First-principles data

[PET-OMat-S (machine-learned potential)] Al₂CuPt [P4/mmm, no. 123]: incompressibility = 145 GPa
[MACE-MPA-0 (machine-learned potential)] Li₄H₃O₃I [P2₁/m, no. 11]: incompressibility = 19 GPa
[GGA-PBEsol] Al₅Nb [P3̄m1, no. 164]: incompressibility = 96 GPa
[PET-OMat-S (machine-learned potential)] NbZr₂Hf₂N₅ [I4/mmm, no. 139]: incompressibility = 258 GPa